First-principles data

Q: What does DFT-r2SCAN give for the lanthanum titanium oxide La2Ti4O11 (P6_3, #173)?
A: The D_calc is 5.59 g/cm3 and the atomization energy per atom is 6.87 eV per atom.

Q: What does DFT-r2SCAN give for SrPd4Cu5Zn4 (I4/mcm)?
A: The D_calc is 8.52 g/cm3, the energy above the lowest-energy combination of other phases is 46 meV per atom, the atomization energy per atom is 3.46 eV per atom and the density of states at the Fermi energy is 0.29 per eV per atom.

Q: What does r²SCAN+rVV10 give for GaGe2SbTe6 (P1, #1)?
A: The D_calc is 5.46 g/cm3, the energy above the lowest-energy combination of other phases is 86 meV per atom and the atomization energy per atom is 2.98 eV per atom.

Task: estimate the DFT-r2SCAN result for the nickel iron aluminum telluride NiFe2Al2Te3 (P-3m1, #164).
Answer: D_calc 5.41 g/cm3, energy above the lowest-energy combination of other phases 113 meV per atom, atomization energy per atom 3.78 eV per atom and density of states at the Fermi energy 0.27 per eV per atom

Task: estimate the r²SCAN+D4 result for SeCl2 (selenium(II) chloride) (P2_12_12_1, #19).
Answer: D_calc 2.86 g/cm3 and energy above the lowest-energy combination of other phases 106 meV per atom

Task: estimate the DFT-r2SCAN result for CaHfO3 (R3c).
Answer: D_calc 6.81 g/cm3, energy above the lowest-energy combination of other phases 16 meV per atom and atomization energy per atom 7.03 eV per atom

Task: estimate the DFT-PBEsol result for the rhodium palladium cadmium silicide Rh4Pd6CdSi5 (Pm, #6).
Answer: D_calc 9.68 g/cm3, energy above the lowest-energy combination of other phases 63 meV per atom and density of states at the Fermi energy 0.24 per eV per atom

Task: estimate the DFT-r2SCAN result for CdSc8Hf3Zr4N16 (R3m, #160).
Answer: D_calc 7.08 g/cm3, atomization energy per atom 6.70 eV per atom and density of states at the Fermi energy 0.18 per eV per atom